Calculated properties

Formula & Theory & Remark & Thermochemical threshold E_th(0 K) [eV] \\
\hline
the gas-phase ion-pair formation e⁻ + PO2(OH) → PO2⁺ + OH⁻ + e⁻ & B2GP-PLYP-D3(BJ)//ωB97X-D3(BJ) & not checked against measurements & 13.43 \\
the gas-phase dissociative ionization e⁻ + Ta(NtBu)(NEtMe)2 → Ta(NtBu)(NEtMe)⁺ (rearranged) + NEtMe + 2 e⁻ & B2GP-PLYP-D3(BJ)//ωB97X-D3(BJ) & not checked against measurements & 9.65 \\